Simulation summary

Compound	Symmetry	Case	Theory	Remark	Conduction band minimum below the vacuum level [eV]
CdMn₂Br₆	P3̄1m, No. 162	ultrathin sheet, 1 layer	HSE06	-	3.16
Mo₂S₃Te	C2/m, No. 12	ultrathin sheet, 3 layers	LDA	doubtful	4.03
dipotassium hexafluoronickelate(110) surface	Fm3̄m, No. 225	11.4 Å film	HISS	-	5.76
AgBSe2	I-42d	(110) surface, 4.0 Å film	PBEsol	-	3.73
CsYHgSe3	Cmcm	(110) surface, 12.2 Å film	MS0	-	2.87
AuCoF₆	-	Rh(Co) in a sheet, 1 in 4	vdW-DF-cx	-	7.49
In₄Se₃S	-	ultrathin sheet	LDA	doubtful	4.79
CsTl₂NbTe₄(100) surface	I4̄2m, No. 121	16.4 Å film	HSE06	-	3.68
MgPb₃S₂Se₂(101̄0) surface	R3̄m, No. 166	4.7 Å film	r²SCAN	-	3.05
WMoS₂Te₂	Pm, No. 6	ultrathin sheet, 1 layer	TASK	doubtful	4.62
silicon(IV) sulfide(010) surface	Pna2₁, No. 33	11.6 Å film	optB88-vdW	-	4.18
tetragonal yttrium oxide chloride(100) surface	-	7.7 Å film	optB88-vdW	-	2.29
CdHgS₂(110) surface	I4̄2d, No. 122	4.1 Å film	PBEsol	-	4.12
InSnSe₃	P3̄1m, No. 162	ultrathin sheet, 1 layer	r²SCAN+D3(BJ)	-	4.68
Sr₂SbBr(112̄0) surface	R3̄m, No. 166	7.1 Å film	BEEF-vdW	-	3.47
Sc2SiSe	R-3m	(11-20) surface, 3.8 Å film	LDA	-	4.24
Pt5Se7Te3	Cm	sheet, 2 layers	HSE06+D3(BJ)	doubtful: this k-mesh is coarse for a metal	5.02
Cd5S2Se3	C2	(100) surface, 4.7 Å film	r²SCAN	-	4.42
ZrTiS₄	P2/m, No. 10	ultrathin sheet, 2 layers	r²SCAN+D3(BJ)	-	5.75
La₂SeF₂Cl₂	R3̄m, No. 166	ultrathin sheet, 1 layer	rev-vdW-DF2	-	4.14
TlTaSe₃(010) surface	Pnma, No. 62	7.2 Å film	PBEsol	-	4.20
K₂CaSn₂S₄(100) surface	C2/m, No. 12	13.0 Å film	HSE06	-	2.69
ZrPbO₄(100) surface	I4₁md, No. 109	10.4 Å film	r²SCAN	-	6.51
cobalt phosphoselenide(100) surface	P2₁/c, No. 14	16.6 Å film	r²SCAN	-	4.66
CaMnF6	C2/m	(010) surface, 8.6 Å film	r²SCAN+rVV10	-	6.23
RbSr₂TaO₅(010) surface	Immm, No. 71	6.2 Å film	HSE06	-	2.18
RbNbCl₆(112̄0) surface	R3̄, No. 148	9.4 Å film	PBEsol	-	5.17
CsAuS	Cmcm	(100) surface, 10.4 Å film	MS2	-	1.96
thallium gallium selenide(100) surface	I4/mcm, No. 140	4.0 Å film	MS1	-	4.73
InS	R-3m	sheet, 1 layer	rVV10	-	5.00
CdClI	P2₁/m, No. 11	ultrathin sheet, 2 layers	PBEsol+D3	-	3.84
Mo₂SSe₂Te	Cm, No. 8	ultrathin sheet, 1 layer	r²SCAN+rVV10	doubtful	3.60